Computed values

formula, space group, method, remark, result
InZnAsS, #160, TASK, -, directionally averaged hole effective mass (harmonic mean) 0.218 m_0
RbNaSe (rubidium sodium selenide), #129, r²SCAN, -, directionally averaged hole effective mass (harmonic mean) 1.252 m_0
SrCoO6Br, P312, GGA-PBEsol, -, directionally averaged hole effective mass (harmonic mean) 3.168 m_0; VRH shear modulus G 55.25 GPa; E_VRH 142.2 GPa; C11 239.8 GPa; C12 97.62 GPa
Cs2AlF5 (cesium aluminum fluoride), #123, MS0, -, directionally averaged hole effective mass (harmonic mean) 4.660 m_0
Cd4MgTe5 (cadmium magnesium telluride), #160, TASK, -, directionally averaged hole effective mass (harmonic mean) 0.342 m_0
B5N4P, I-4, GLLB-SC, -, directionally averaged hole effective mass (harmonic mean) 0.577 m_0
LiInSeTe, R3m, vdW-DF-C09, -, directionally averaged hole effective mass (harmonic mean) 0.388 m_0
YBi3O2S4, Cm, r2SCAN+D3(BJ), -, directionally averaged hole effective mass (harmonic mean) 0.816 m_0
ZnYAsO, #166, BLYP, -, directionally averaged hole effective mass (harmonic mean) 0.322 m_0
CsRb2P (cesium rubidium phosphide), #225, PBEsol+D3(BJ), -, directionally averaged hole effective mass (harmonic mean) 0.755 m_0; VRH shear modulus G 9.84 GPa; E_VRH 25.26 GPa; C11 25.66 GPa; C12 16.44 GPa
PbCaF4 (lead calcium fluoride), #123, GGA-PBEsol, -, directionally averaged hole effective mass (harmonic mean) 2.297 m_0; VRH shear modulus G 30.95 GPa; E_VRH 82.23 GPa; C11 114.3 GPa; C12 62.43 GPa
BiSbNb2O8, #2, N12, doubtful, directionally averaged hole effective mass (harmonic mean) 2.043 m_0
AlGa5P4As2, #156, r²SCAN, -, directionally averaged hole effective mass (harmonic mean) 0.229 m_0
Mg2GeSiAs4, I-4, GGA-PBEsol, -, directionally averaged hole effective mass (harmonic mean) 0.198 m_0; VRH shear modulus G 25.85 GPa; E_VRH 67.73 GPa; C11 92.09 GPa; C12 44.36 GPa
Bi2S2Se, R3m, DFT-LDA, doubtful: the gap is so narrow that the bands may be inverted, directionally averaged hole effective mass (harmonic mean) 0.308 m_0
CdZn4Te5 (cadmium zinc telluride), #160, DFT-LDA, -, directionally averaged hole effective mass (harmonic mean) 0.210 m_0
SnTiO3 (tin titanium oxide), #11, r²SCAN, -, directionally averaged hole effective mass (harmonic mean) 1.247 m_0; VRH shear modulus G 29.85 GPa; E_VRH 73.10 GPa; Poisson's ratio (Voigt–Reuss–Hill average) 0.225; longitudinal sound speed in the polycrystalline material 4.130 km/s
Li2NaAuO, P4/mmm, SOGGA11, -, directionally averaged hole effective mass (harmonic mean) 0.130 m_0; VRH shear modulus G 27.92 GPa; E_VRH 70.70 GPa; C11 94.28 GPa; C12 64.33 GPa
SnCdNa2SeS3, #1, r2SCAN+D3(BJ), -, directionally averaged hole effective mass (harmonic mean) 0.707 m_0
TiSe2I2, #12, r2SCAN+D3(BJ)-ATM, doubtful, directionally averaged hole effective mass (harmonic mean) 1.913 m_0
Mg3Cd3Se5Te, #156, r²SCAN, -, directionally averaged hole effective mass (harmonic mean) 0.517 m_0
BiMg2Sr4AsSb2, #6, HLE17, -, directionally averaged hole effective mass (harmonic mean) 0.672 m_0
ZrBa2Li2Se4S, #8, GGA-PBEsol, -, directionally averaged hole effective mass (harmonic mean) 0.510 m_0; VRH shear modulus G 21.92 GPa; E_VRH 55.56 GPa; maximum zone-centre vibrational frequency of the computational cell 413.8 cm⁻¹; alloy formation enthalpy from the C2/m parent compounds Li2Ba2ZrS5 and Li2Ba2ZrSe5 7.914 meV/atom; Poisson's ratio (Voigt–Reuss–Hill average) 0.268
CaSrNI, #187, GGA-PBEsol, doubtful, directionally averaged hole effective mass (harmonic mean) 4.723 m_0
Cd3MgSTe3, #156, DFT-LDA, -, directionally averaged hole effective mass (harmonic mean) 0.209 m_0
Al4P3As, #38, optB86b-vdW, -, directionally averaged hole effective mass (harmonic mean) 0.326 m_0
IrSnSe (iridium tin selenide), #14, r²SCAN, -, directionally averaged hole effective mass (harmonic mean) 0.345 m_0
Ba4SSe3, #123, HLE16, -, directionally averaged hole effective mass (harmonic mean) 0.854 m_0
K2Bi2O2SSe, P4mm, r²SCAN, -, directionally averaged hole effective mass (harmonic mean) 1.062 m_0
PtRb2F4Cl2, #139, optB88-vdW, doubtful, directionally averaged hole effective mass (harmonic mean) 2.177 m_0
TePI, #156, r2SCAN+D3(BJ), -, directionally averaged hole effective mass (harmonic mean) 0.425 m_0
Cd2KCsOSe2, #8, DFT-LDA, -, directionally averaged hole effective mass (harmonic mean) 0.562 m_0; alloy formation enthalpy from the C2/m parent compounds Cs2Cd2OSe2 and K2Cd2OSe2 8.524 meV/atom